Simulation summary

Crystal  Case  Method  Remark  Gallium-71 quadrupolar coupling C_Q [MHz]  Electric field gradient asymmetry parameter
non-crystalline Ga-Zn oxide of metal composition Ga:Zn = 2:1  Ga atom (bonded to 4 O at 1.83 to 1.98 Å), defect-free, melt-quenched sample 7  DFT-r2SCAN  such values missed their lab check; a learned potential made the glass  25.5  0.77